Calculated properties

With (RPA+rSE)@PBEsol//r²SCAN+rVV10, we obtain for the reaction N(surface) + 3 HF(g) → 3 F(surface) + NH3(g) on AlN(0001), with three F for every four top Al atoms, after replacing 1.0 N per nm² by 3 F each (1.00 nm² cell) (remark: not checked against measurements; a rebuilt layer, which a real surface needn't reach; the polar slab has an unscreened field) a mean energy of reaction for building up this coverage from zero of -4.39 eV.

Calculations on wurtzite GaN co-doped with Mg (12.5% of cation sites) and Sn (12.5% of cation sites) (zero stress, single Ga36Mg6Sn6N48 SQS, homogeneous polarization switching via the nonpolar h-BN-like phase) with r²SCAN+rVV10 yield a mean anion travel with respect to the cation sublattice of 1.272 Å and a path-averaged dynamical charge of the anion of -2.98 e.

Calculations on gaseous ZnMe(NiPr2) (name: (diisopropylamido)(methyl)zinc) with G0W0@ωB97X-D3(BJ)//ωB97X-D3(BJ) (remark: not checked against measurements) yield a binding energy of occupied level 20, counted from the highest, with levels of like energy grouped of 19.3 eV, a binding energy of occupied level 21, counted from the highest, with levels of like energy grouped of 21.6 eV, a binding energy of occupied level 22, counted from the highest, with levels of like energy grouped of 22.2 eV, a binding energy of occupied level 23, counted from the highest, with levels of like energy grouped of 22.8 eV, a binding energy of occupied level 24, counted from the highest, with levels of like energy grouped of 24.8 eV and a binding energy of occupied level 25, counted from the highest, with levels of like energy grouped of 27.1 eV.

With optB88-vdW//rev-vdW-DF2, we obtain for CHC(C)NH2 on Co/Si-terminated CoSi2(110) (remark: the same calculation in rev-vdW-DF2 missed its lab check) an E_form (ref. CH4(g), NH3(g), H2(g)) of 3.76 eV.